r2SCAN predicts that NbN [Fm-3m] (in compression along [111], other stresses relaxed) (remark: not checked against measurements; in r2SCAN the structure is unstable, or nearly so, even before it's strained; earlier instabilities weren't tested) has an ideal compressive strength (first peak of the true stress) of 36.5 GPa, an engineering compressive strain at the peak stress of 17.3 % and a ratio of the ideal strength to the Young's modulus of 0.198.